Simulation summary

[HISS] H atom in an interstitial position near the boundary between orthorhombic Hf0.5Zr0.5O2(100) and amorphous Al2O3, 6.5 Å into orthorhombic Hf0.5Zr0.5O2 from interface 1, bonded to 1 O in charge state +1 and to 1 Hf + 1 Zr in charge state -1 (remark: one site in one model; its depth differs with its charge; the same calculation in HSE06 missed its lab check): (+1/-1) charge transition level above the VBM of orthorhombic Hf0.5Zr0.5O2 = 4.67 eV